Within r2SCAN meta-GGA, orthorhombic NaNb2O4 (space group Pbcm) is found to have a bulk modulus of 105 GPa. tetragonal barium triselenide (BaSe3) (space group P-421m) was studied in vdW-DF-cx, where its net magnetic moment equals 0.00 μB/atom. the (310) tetragonal CaAc2Ge2 surface (space group P4/mbm) was studied in r²SCAN+rVV10, where its surface energy equals 1.10 J/m2. CaPbTe2 (space group P4/mmm) was studied in r2SCAN meta-GGA, where its shear modulus equals 25 GPa and its Young's modulus equals 62 GPa. CaNb2O4 (space group Pbcm) was studied in DD-r²SCANH with spin-orbit coupling, where its excess of the least direct gap over the band gap by DD-r2SCANH equals 0.23 eV. Within r²SCAN+U with independent particles and HSE06's gap, at long wavelengths, monoclinic ferrous oxide (FeO) (space group C2/c) (gap: HSE06, wavelength: 496, thickness: 200) is found to have a long-wave refractive index by independent particles of 2.18 and a long-wave birefringence by independent particles of 0.050. In the lab, FeO (cubic, Fm-3m) shows a refractive index of 2.32 (at 589 nm, 298 K). tetragonal Tc2Si (space group I4/mmm) was studied in r2SCAN meta-GGA, where its formation energy equals -0.43 eV/atom. tetragonal Tc2Al (space group I4/mmm) was studied in phonons alone in r²SCAN, at 300 K, where its mean free path of electrons at 300 K in r2SCAN, with any correction for spin-orbit coupling equals 9.7 nm and its phonon-limited resistivity at 300 K equals 14.26 μΩ cm. Within r²SCAN+U, SrMgV(PO4)2 (space group P-1) is found to have a largest atomic moment of 2.21 μB, a magnetisation of 0.00 T and a lead of parallel spins over the best other order of -42 meV per magnetic atom. Within r²SCANh, Zr3GeO8 (space group I-42m) is found to have a calculated band gap of 5.52 eV. the (01-18) rhombohedral Zn3Al2 surface (space group R-3m) was studied in r2SCAN meta-GGA, where its work function equals 4.15 eV. Within r2SCAN meta-GGA, rhombohedral Ti3Co4Cu (space group R-3m) is found to have a shear modulus of 80 GPa and a Young's modulus of 207 GPa. tetragonal Y2PbTe (space group I41/amd) was studied in HSE06 hybrid DFT, where its calculated band gap equals 0.00 eV. Within isotropic Eliashberg theory in r²SCAN, tetragonal La2InGe2 (space group P4/mbm) is found to have a superconducting temperature by isotropic Eliashberg theory in r2SCAN of 1.0 K. Within Boltzmann equation in r²SCAN+rVV10, monoclinic Tl2Hg3Te4 (space group C2/c) is found to have a mean width of the phonons, as a share of their frequency, in r2SCAN with dispersion forces at 300 K of 8.8 %. tetragonal CaPdBi2 (space group P4/nmm) was studied in r2SCAN meta-GGA, where its formation energy equals -0.60 eV/atom.